First-principles data

At the GGA-PBEsol level, AgCd2InS4 (space group I-42m) shows an elastic Debye temperature θ_D of 214.8 K.
According to r2SCAN+D3(BJ), barium disilicide (space group P63mc, No. 186) (remark: doubtful: it includes the strain energy of another functional's geometry) has a formation energy of -0.37 eV/atom. In experiments on BaSi2 (Pnma), the formation enthalpy is -36.6 kcal/mol (298 K).
At the GGA-PBEsol level, Pb6SSe4Te (space group P3m1, No. 156) shows a formation energy of -0.51 eV/atom.
According to MACE-MPA-0 (machine-learned potential), SrScAu2Ga2 (space group P-3m1, No. 164) has a volume of 22.2 Å³ per atom.
According to GGA-PBEsol, Sc2Cu2S2TeSe (space group Cm, No. 8) has a S-wave velocity of the polycrystalline material of 2.518 km s⁻¹, an elastic Debye temperature θ_D of 308.0 K and a hole effective mass (harmonic mean over directions) of 0.269 m0.
According to r2SCAN+SOC, Ba4MgZn3Ge4 (space group I-42m) has a near-Fermi-level density of states (DOS, window half-width ≈ 0.4 eV) of 0.152 states/eV per atom.
According to rVV10, ordered WS0.75Se1.25 (space group P3m1, No. 156) (-1.2% biaxial strain in the (0001) plane) has a volume of 19.9 Å³ per atom.
According to r²SCAN, TiW2RuN4 (space group P-3m1, No. 164) has a near-Fermi-level density of states (DOS, window half-width ≈ 0.2 eV) of 0.614 states/eV per atom.